When Ca<sub>19</sub>Pb<sub>3</sub>HgSn<sub>6</sub>As<sub>8</sub>Se<sub>16</sub> (R-3m) is calculated with r2SCAN+rVV10, the atomic volume is 26.8 Å³/atom.
We ran r2SCAN meta-GGA on TaMoO<sub>4</sub> (tantalum molybdenum oxide) (I4<sub>1</sub>md) and found that its compression modulus is 232 GPa.
We ran RPBE on the (0001) surface of Ru2Ir3B3 (P63/mmc) and found that its non-dissociative N<sub>2</sub> adsorption energy with the RPBE functional is -0.31 eV.
When ScTi<sub>3</sub>C<sub>4</sub> (scandium titanium carbide) (R-3m) is calculated with r2SCAN meta-GGA, the ρ<sub>calc</sub> is 4.58 g/cm³, the decomposition energy ΔE<sub>d</sub> (compound minus competing phases) is 77 meV atom⁻¹, the atomization energy per atom is 6.87 eV per atom and the total density of states (TDOS) at E<sub>F</sub> is 0.25 per eV per atom.
When Ti3O (P-31c) is calculated with r2SCAN+rVV10, the ρ<sub>calc</sub> is 4.94 g/cm³, the decomposition energy ΔE<sub>d</sub> (compound minus competing phases) is 7 meV atom⁻¹, the atomization energy per atom is 5.96 eV per atom and the total density of states (TDOS) at E<sub>F</sub> is 0.52 per eV per atom.
When LaBiGa<sub>2</sub>O<sub>6</sub> (lanthanum bismuth gallium oxide) (Cmc2<sub>1</sub>) is calculated with r2SCAN meta-GGA, the ρ<sub>calc</sub> is 7.61 g/cm³, the decomposition energy ΔE<sub>d</sub> (compound minus competing phases) is 48 meV atom⁻¹ and the atomization energy per atom is 5.18 eV per atom.
We ran derived from a search for surface states (r2SCAN) on BaMg<sub>3</sub>Ga<sub>2</sub>Ge<sub>2</sub>O<sub>10</sub>Cl<sub>2</sub> (P2<sub>1</sub>/m) and found that its surface band gap as a percentage of the bulk gap at the semi-local level is 97 %.
We ran r2SCAN meta-GGA on SrPd2As2 (I4/mmm) and found that its compression modulus is 90 GPa.